{"formula": "Ba2BiCu4O8", "sg": "Cmmm", "xc": "r2SCAN+U", "states at Fermi level with spin-orbit coupling [per eV per atom]": 0.17}
{"formula": "La4Sn2As", "sg": "I-42d", "xc": "r²SCAN", "site moments (La) [μB]": 0.07}